Calculated properties

[PBE0] ScAlO3 [R3c] (remark: doubtful: it includes the strain energy of another functional's geometry): energy of mixing from Sc2O3 and Al2O3 in the R-3c structure = 36.30 meV/atom